{"compound": "WC-type NbN", "space_group": "P-6m2", "system": "-3.6% biaxial strain in the (10-10) plane, other dimensions held", "method": "DFT (PBE)", "DOS near EF (about ±0.2 eV) [states/eV per atom]": 0.122, "elastic strain energy [meV/atom]": 78.53, "mean biaxial stress (tension positive) [GPa]": -34.35}
{"compound": "C15 ZrZn2", "method": "DFT (PBE)", "DOS near EF (about ±0.2 eV) [states/eV per atom]": 1.279}
{"compound": "AuGaO2", "space_group": "P4mm", "method": "DFT (LDA)", "DOS near EF (about ±0.2 eV) [states/eV per atom]": 0.339, "mean magnitude of the group velocity on the Fermi surface [10⁵ m/s]": 2.262}
{"compound": "YPt2Pb2", "space_group": "I4/mmm", "method": "AM05", "DOS near EF (about ±0.2 eV) [states/eV per atom]": 0.591}
{"compound": "Al2B3Sb5", "space_group": "R3m", "method": "DFT (PBEsol)", "DOS near EF (about ±0.2 eV) [states/eV per atom]": 0.102}
{"compound": "AuSbCl2I2", "space_group": "P3m1", "system": "external pressure of 3 GPa", "method": "DFT (LDA)", "DOS near EF (about ±0.2 eV) [states/eV per atom]": 0.469}
{"compound": "Hg3Sb", "space_group": "Pmmm", "method": "DFT (LDA)", "DOS near EF (about ±0.2 eV) [states/eV per atom]": 0.388, "mean magnitude of the group velocity on the Fermi surface [10⁵ m/s]": 10.78}
{"compound": "Fe5Co2PtNi2", "space_group": "P4/mmm", "method": "DFT (PBEsol)", "DOS near EF (about ±0.2 eV) [states/eV per atom]": 1.126, "spin polarization around the Fermi energy [%]": -72.65, "largest single-site spin moment (m_max) [μB]": 2.788}